Within rev-vdW-DF2, SiCl* + H* → HCl* + Si* on tetragonal MoSi2 (112), Si-terminated surface (remark: the surface itself rearranges) is found to have a Si-Cl distance in the transition state (breaking bond) of 2.88 Å, a Cl-H distance in the transition state (forming bond) of 1.61 Å, a magnitude of the transition state's imaginary frequency (rigid slab) of 663 cm-1, a net Bader charge on the adsorbate in the transition state of -0.30 e and a zero-point correction to the forward barrier of -0.11 eV.
the reaction SiCl* + H* → HCl* + Si* on Ru/Si-terminated CsCl-type RuSi(110) was studied in rev-vdW-DF2, where its Si-Cl distance in the transition state (breaking bond) equals 2.68 Å, its Cl-H distance in the transition state (forming bond) equals 1.49 Å, its magnitude of the transition state's imaginary frequency (rigid slab) equals 421 cm-1, its net Bader charge on the adsorbate in the transition state equals 0.36 e and its zero-point correction to the forward barrier equals -0.09 eV.
Within rev-vdW-DF2, SiCl3N(CH3)2* → SiCl2N(CH3)2* + Cl* on Ni/Si-terminated NiSi(111) (remark: the saddle is mainly another motion than the bond's breaking) is found to have a Si-Cl distance in the transition state (breaking bond) of 2.10 Å, a magnitude of the transition state's imaginary frequency (rigid slab) of 68 cm-1, a net Bader charge on the adsorbate in the transition state of -0.38 e and a zero-point correction to the forward barrier of -0.02 eV.